DFT results

an O vacancy with 2 N in place of 2 O beside it near the interface of amorphous SiO2 on amorphous InGaZnO4, 1.6 Å into the amorphous SiO2 from interface 1 | r2SCAN meta-GGA (remark: one site in one model; includes a wider rearrangement of the stack; the same calculation in HSE06 missed its lab check) | Fermi level above the amorphous InGaZnO$_4$ VBM at which charge states +3 and +1 have equal formation energy 0.91 eV | Fermi level above the amorphous InGaZnO$_4$ VBM at which charge states +1 and 0 have equal formation energy 1.35 eV
Si vacancy with added 2 H near the interface of HfO2/SiO2 on Si0.75Ge0.25(001) strained to Si, 3.1 Å into the Si$_{0.75}$Ge$_{0.25}$ from interface 1, its upper (001) face against SiO$_2$ | r2SCAN meta-GGA (remark: one site in one model; the defect moves or rebonds away from this site; not checked against measurements) | energy required to remove 2 H as free atoms, with the charge staying at -2 5.48 eV | energy released on binding 2 free H atoms, E$_F$ at mid-gap of Si$_{0.75}$Ge$_{0.25}$ 6.21 eV | energy gained on binding 2 isolated hydrogen atoms, Fermi level at the CBM of Si$_{0.75}$Ge$_{0.25}$ 5.66 eV